DFT results

Zn2SnO4 (P4122):W_Sn 25%, 3.1×10²¹ cm⁻³, neutral dopants arranged periodically, fixed undoped r2SCAN cell, without spin-orbit interaction by TASK on r2SCAN geometries (remark: not checked against measurements) → calculated ε̄_d(maj) − E_V of the in-gap W d level, majority spin 2.67 eV, calculated bottom of the majority-spin W d level in the gap, above the valence band edge 2.49 eV, calculated top of the majority-spin W d level in the gap above the valence band edge 2.81 eV, filling of the majority-spin tungsten d level in the gap 100 %, PDOS weight on W of the majority-spin W-d in-gap state 73 %